tetragonal GaInSe2 (P4/nbm, No. 125) / r2SCAN+SOC (remark: doubtful: it includes the strain energy of another functional's geometry) / E_form -0.48 eV/atom
caesium silver bismuth iodide double perovskite / rSCAN (remark: doubtful: it includes the strain energy of another functional's geometry) / E_form -1.12 eV/atom